Compound, Space group, Functional, Atomic volume [Å^3/atom]
silver gold fluoride (AgAuF6), No. 132, PBE, 14